According to r²SCAN-D4/SMD//B3LYP-D4 with no outer waters and a literature proton hydration energy, the aqueous half-reaction [Cu(NH3)4(H2O)2]²⁺ + e⁻ ⇌ [Cu(NH3)4]⁺ + 2 H2O (remark: the same calculation in ωB97M-V/SMD missed its lab check; the method's mean absolute error on like measurements is 0.26 V) has a standard-state reduction potential referenced to SHE of -0.26 V.
At the scalar-relativistic MP2 level, a pair of neutral K and Rh atoms in vacuum (classical trajectories on the repulsive branch of the lowest potential curve found, at the stated c.m. energy) (remark: not checked against measurements; far from CCSD(T), as second order isn't enough) shows a diffusion cross section at 100 eV of 3.79 Å², a diffusion cross section at 300 eV of 2.39 Å², a diffusion cross section at 1000 eV of 1.32 Å² and a diffusion cross section at 3000 eV of 0.648 Å².
According to PBEsol (partly with r²SCAN force constants) + T-matrix and Boltzmann transport, a Na substitutional on Ga (Na(Ga)) in β-Ga2O3 (1×10²⁰ defects per cm³ on octahedral gallium sites, each of charge -2, ignoring scattering by free electrons and holes) (remark: the same calculation in r2SCAN missed its lab check on dopants that give free carriers; the defect's scattering is probably a little low) has a mean defect-induced phonon scattering rate at 1.5 THz of 1.8 ns⁻¹, a mean defect-induced phonon scattering rate at 2 THz of 6.8 ns⁻¹, a mean defect-induced phonon scattering rate at 3 THz of 38 ns⁻¹, a mean defect-induced phonon scattering rate at 4 THz of 55 ns⁻¹ and a mean defect-induced phonon scattering rate at 6 THz of 81 ns⁻¹.
According to r²SCAN-D4//ωB97X-D3(BJ), the gas-phase dissociative electron attachment e⁻ + Ti(vinyl)4 → Ti(vinyl)3 + C2H3⁻ (remark: not checked against measurements) has a 0 K thermochemical threshold energy of 2.09 eV.
According to HSE06, Cr on Si's site in alpha-quartz SiO2 in P3221 (net spin 3 μB at charge -1 and 4 μB at charge -2, in a metastable form at charge -2) has a generalised configuration coordinate offset ΔQ between the -1 and -2 charge states of 3.30 amu^½ Å and a maximum atomic displacement between charge states -1 and -2 of 0.35 angstrom.
According to optB88-vdW//rev-vdW-DF2, *HCN → *CN + *H on the Co/Si-terminated CoSi2(110) facet (remark: not checked against measurements) has a reaction energy E_rxn, non-interacting separate adsorbates of 0.38 eV.
At the r²SCAN-D4//ωB97X-D3(BJ) level, the electron-induced dipolar dissociation of gaseous ScCl2Br into Cl⁻ and ScClBr⁺ (remark: not checked against measurements) shows a 0 K thermochemical threshold energy of 8.60 eV.
At the PBEsol (partly with r²SCAN force constants) + T-matrix and Boltzmann transport level, a Mg substitutional on In (Mg(In)) in bixbyite In2O3 (In site with C2 symmetry, charge state +1, free-carrier scattering neglected, defect concentration 1 × 10²⁰ cm⁻³) (remark: the same calculation in r2SCAN missed its lab check on dopants that give free carriers; the defect's scattering is probably a little low) shows a mean defect-induced phonon scattering rate at 0.5 THz of 0.067 ns⁻¹, a mean defect-induced phonon scattering rate at 1 THz of 1.0 ns⁻¹, a mean defect-induced phonon scattering rate at 1.5 THz of 5.5 ns⁻¹, a mean defect-induced phonon scattering rate at 2 THz of 21 ns⁻¹, a mean defect-induced phonon scattering rate at 3 THz of 67 ns⁻¹ and a mean defect-induced phonon scattering rate at 4 THz of 80 ns⁻¹.